Calculated properties

Mg<sub>2</sub>CdTeSe<sub>2</sub> (Cmc2<sub>1</sub>), positive charge carriers (holes) by r2SCAN + SOC => Seebeck coefficient at 900 K (doping 1e+18 per cm³) 733 μV/K, Seebeck coefficient at 900 K (doping 1e+19 per cm³) 535 μV/K, Seebeck coefficient at 900 K (doping 1e+20 per cm³) 338 μV/K, Seebeck coefficient at 900 K (doping 1e+21 per cm³) 153 μV/K
alpha-molybdenum disilicide (I4/mmm), CB electrons by r2SCAN + SOC (remark: The undoped crystal's own electrons and holes change the coefficient by 10 μV/K or more up to 10²¹ per cm³ at 300 K, up to 10²¹ at 600 K and up to 10²¹ at 900 K, and the second set's often at heavier doping and lower temperature too. Those values hang on the overlap, and on giving electrons and holes the same relaxation time. HSE06 gives these bands no gap) => Seebeck coefficient at 900 K (doping 1e+18 per cm³) 0 μV/K, Seebeck coefficient at 900 K (doping 1e+19 per cm³) 0 μV/K, Seebeck coefficient at 900 K (doping 1e+20 per cm³) 0 μV/K, Seebeck coefficient at 900 K (doping 1e+21 per cm³) -8 μV/K
Ag5CuF8 (I-4) by r2SCAN and HSE06 (remark: signs depend on the cell's orientation) => piezoelectric stress coefficient (e14) -0.01 C/m², piezoelectric stress coefficient (e15) -0.03 C/m², piezoelectric stress coefficient (e31) -0.46 C/m², piezoelectric stress coefficient (e36) 0.06 C/m²
Co3MnO8 (R-3m), at 300 K by r2SCAN+U+rVV10 => lattice thermal conductivity within one 100 nm grain (a) 74 W/(m K), lattice thermal conductivity within one 100 nm grain (b) 74 W/(m K), lattice thermal conductivity within one 100 nm grain (c) 2.2 W/(m K)
Sr<sub>2</sub>PtHfO<sub>6</sub> (C2/m), CB electrons by r2SCAN + SOC => Seebeck coefficient at 600 K (doping 1e+18 per cm³) -686 μV/K, Seebeck coefficient at 600 K (doping 1e+19 per cm³) -488 μV/K, Seebeck coefficient at 600 K (doping 1e+20 per cm³) -292 μV/K, Seebeck coefficient at 600 K (doping 1e+21 per cm³) -116 μV/K
TiRuRhAl (F-43m), holes by HSE06 + SOC => Seebeck coefficient at 600 K (doping 1e+18 per cm³) 191 μV/K, Seebeck coefficient at 600 K (doping 1e+19 per cm³) 322 μV/K, Seebeck coefficient at 600 K (doping 1e+20 per cm³) 162 μV/K, Seebeck coefficient at 600 K (doping 1e+21 per cm³) 50 μV/K
MgP (P4<sub>2</sub>/mnm) by DFT-r2SCAN => rms displacement along one axis at 298 K (Mg) 0.103 Å, rms displacement along one axis at 298 K (P) 0.097 Å
SnNb<sub>3</sub>S<sub>6</sub> (P6<sub>3</sub>22) by r2SCAN + SOC (remark: The undoped crystal's own electrons and holes change the coefficient by 10 μV/K or more up to 10²¹ per cm³ at 300 K, up to 10²¹ at 600 K and up to 10²¹ at 900 K, and the second set's often at heavier doping and lower temperature too. Those values hang on the overlap, and on giving electrons and holes the same relaxation time. r2SCAN can close a real gap. HSE06 gives these bands no gap) => undoped conductivity over relaxation time (a, 300 K) 150 ×10¹⁸ per Ω m s, undoped conductivity over relaxation time (a, 600 K) 150 ×10¹⁸ per Ω m s, undoped conductivity over relaxation time (a, 900 K) 140 ×10¹⁸ per Ω m s, undoped conductivity over relaxation time (c, 300 K) 9.1 ×10¹⁸ per Ω m s, undoped conductivity over relaxation time (c, 600 K) 8.7 ×10¹⁸ per Ω m s, undoped conductivity over relaxation time (c, 900 K) 8.3 ×10¹⁸ per Ω m s
Sc2GeO5 (C2/c), holes by HSE06 + SOC => Seebeck coefficient at 300 K (doping 1e+18 per cm³) 728 μV/K, Seebeck coefficient at 300 K (doping 1e+19 per cm³) 529 μV/K, Seebeck coefficient at 300 K (doping 1e+20 per cm³) 330 μV/K, Seebeck coefficient at 300 K (doping 1e+21 per cm³) 124 μV/K
orthorhombic silicon diarsenide, calculated at 600 K by r2SCAN+rVV10 => frequency below which heat is carried in 100 nm grains (50%) 71 cm-1, frequency below which heat is carried in 100 nm grains (90%) 134 cm-1
Ag<sub>2</sub>CdSnTe<sub>2</sub>Se<sub>2</sub> (Fmm2) by r2SCAN + SOC (remark: The undoped crystal's own electrons and holes change the coefficient by 10 μV/K or more up to 10¹⁹ per cm³ at 300 K, up to 10²⁰ at 600 K and up to 10²⁰ at 900 K, and the second set's often at heavier doping and lower temperature too. Those values, of which some even have their sign reversed, hang on the gap, and on giving electrons and holes the same relaxation time. r2SCAN usually makes a gap too narrow. HSE06 gives these bands a gap of 0.35 eV) => undoped Seebeck coefficient with scattering by density of states (300 K) -93 μV/K, undoped Seebeck coefficient with scattering by density of states (600 K) -55 μV/K, undoped Seebeck coefficient with scattering by density of states (900 K) -37 μV/K
Sr2NbN3 (C2/c) by DFT-r2SCAN => rms displacement at 298 K (N, a) 0.110 Å, rms displacement at 298 K (N, b) 0.098 Å, rms displacement at 298 K (N, c) 0.098 Å